formula, symmetry, theory, result
RbHSeO4, P1, HSE06, calculated VBM–CBM gap 5.95 eV
monoclinic Hf3CoBi, No. 11, r2SCAN, V/N 20.8 Å³/atom
tetragonal Hf2Co2Ga, No. 127, r2SCAN, absolute local spin moment on Co including SOC 1.22 Bohr magnetons
GdCu3(OH)6Cl3, P-3m1, r2SCAN+U, largest magnetic moment from the spin density integrated over an atomic sphere 6.89 Bohr magnetons